Computed values

Formula  Space group  System  Method  Result
GeSi3C  Cm  -  r²SCAN  lattice parameter along the a axis 6.214 angstrom; b 3.588 angstrom; c 15.10 angstrom
In2Ga3N3As2  Cm  -  r2SCAN+D3(BJ)-ATM  N(E) within ~0.2 eV of E_F 0.059 states/eV per atom
Ti2NbRu6Al3  C2/m  neutral vacant Ru site (next to 4 Al, 2 Nb and 2 Ti), 24-atom host supercell  r²SCAN  average nearest-neighbor outward relaxation at the defect site -0.023 angstrom; largest host-atom relaxation distance 0.061 angstrom
HgZn3S3Se  R3m  (11-20) surface, slab thickness = 3.9 Å  GGA-PBEsol  conduction band minimum below the vacuum level 3.74 eV